At the HSE06+SOC level, Al0.375Ga0.625N/In0.125Al0.875N on In0.125Al0.875N(0001) shows a conduction-band offset (In₀.₁₂₅Al₀.₈₇₅N minus Al₀.₃₇₅Ga₀.₆₂₅N) of 0.193 eV, a calculated energy gap of Al₀.₃₇₅Ga₀.₆₂₅N of 4.01 eV and a calculated energy gap of In₀.₁₂₅Al₀.₈₇₅N of 4.40 eV.

At the r2SCAN+rVV10 level, the Ti₅Se₄(110)/ZrRu(110) interface shows a separation work of 2.04 J/m2, a shortest nearest-neighbour distance across the interface of 2.43 Å and a contact potential difference Φ(Ti₅Se₄) − Φ(ZrRu) of -0.649 eV.

At the r2SCAN+rVV10 level, the Ba₂HfS₄(001)/CaO(100) interface shows a separation work of 0.487 J/m2, a shortest nearest-neighbour distance across the interface of 2.91 Å and an interfacial dipole of 0.573 eV.

At the r2SCAN+rVV10 level, MoSTe on ZrSeS (remark: unreliable, as it has next to no gap) shows an E_bind of 16.2 meV/Å², an interfacial distance of 3.61 Å and an interfacial dipole of -0.487 eV.

According to r2SCAN+rVV10 with HSE06 band edges, TiCoSb(100) on a MgO(100) substrate has a valence-band offset (TiCoSb minus MgO) of 2.50 eV and a conduction-band offset (TiCoSb minus MgO) of -2.79 eV.

According to DFT-r2SCAN, Re₃Lu/amorphous HfO₂ (remark: a learned potential made the glass) has a work function Φ of the detached electrode of 3.06 eV and a work of separation with slabs frozen at the interface geometry of 3.28 J/m2.

According to a dielectric-dependent hybrid+SOC, the interface of Ca₀.₅Pb₀.₅Zr₀.₅Hf₀.₅O₃ with KTaO₃ on Ca₀.₅Pb₀.₅Zr₀.₅Hf₀.₅O₃(001) has a valence-band offset (Ca₀.₅Pb₀.₅Zr₀.₅Hf₀.₅O₃ minus KTaO₃) of 0.893 eV, a calculated energy gap of Ca₀.₅Pb₀.₅Zr₀.₅Hf₀.₅O₃ of 4.48 eV and a calculated energy gap of KTaO₃ of 3.62 eV.

At the r2SCAN with HSE06 band edges level, AlSi on amorphous HfSiO4 (remark: a learned potential made the glass; doubtful) shows a p-SBH of 4.87 eV.